Simulation summary

Task: estimate the PBEsol result for neutral fluorine at an interstitial site (F(i)) in CuGaSiO4 in I212121, orthorhombic (pure-element reservoirs, 28-atom supercell).
Answer: E_f -2.16 eV

Task: estimate the r2SCAN result for neutral antisite titanium on the aluminum sublattice (Ti(Al)) (next to 8 Mn and 6 Ti) in Ti2Mn4Al3 in P-3m1, trigonal (pure-element reservoirs, 36-atom supercell) (remark: doubtful).
Answer: E_f 0.22 eV

Q: What does LDA give for a neutral Sc vacancy (site 2 of 3) in Sc5Sb4Bi in Immm (30-atom cell, from the pure elements) (remark: doubtful: it includes the strain energy of another functional's geometry)?
A: The E_f is 4.04 eV.

Q: What does PET-OMat-S (machine-learned potential) give for a neutral scandium interstitial (Sc(i)) in Sc7NiI12 in R-3, rhombohedral (pure-element reservoirs, 40-atom supercell)?
A: The E_f is 1.11 eV.

Task: estimate the PBEsol result for a neutral P vacancy in BaPtP2 in P2/m (32-atom cell, from the pure elements).
Answer: E_f 2.25 eV

Q: What does r2SCAN give for neutral antisite copper on the palladium sublattice (Cu(Pd)) (4-fold site) in Pd3CuO6 in Cmmm, orthorhombic (pure-element reservoirs, 30-atom supercell)?
A: The E_f is -0.12 eV.

Task: estimate the PET-OMat-S (machine-learned potential) result for a neutral H interstitial in willemite-II Si3N4 in I-43d (28-atom cell, N-rich).
Answer: E_f 1.01 eV

Task: estimate the r2SCAN+D3(BJ)+SOC result for a neutral As-on-Ga antisite (site 4 of 6) in In2Ga6P3As5 in P1 (32-atom cell, from the pure elements) (remark: doubtful: it includes the strain energy of another functional's geometry).
Answer: E_f 2.43 eV

Task: estimate the rev-vdW-DF2 result for a neutral vacancy on the sulfur sublattice (V(S)) in Al2SSe2 in I41md, tetragonal (pure-element reservoirs, 30-atom supercell) (remark: doubtful: it includes the strain energy of another functional's geometry).
Answer: E_f 3.36 eV

Q: What does PBEsol give for a neutral vacancy on the silver sublattice (V(Ag)) in PtAgBi6 in R-3, rhombohedral (pure-element reservoirs, 32-atom supercell)?
A: The E_f is 0.48 eV.

Q: What does MS-B86bl give for neutral antisite platinum on the antimony sublattice (Pt(Sb)) (next to 2 Ni, 1 Pt and 1 Sb) in PtNiSb4 in P2/m, monoclinic (pure-element reservoirs, 24-atom supercell) (remark: doubtful: it includes the strain energy of another functional's geometry)?
A: The E_f is 1.43 eV.

Q: What does r2SCAN give for neutral antisite copper on the aluminum sublattice (Cu(Al)) in Sc4Ag2CuAl in R-3m, rhombohedral (pure-element reservoirs, 32-atom supercell)?
A: The E_f is 0.62 eV.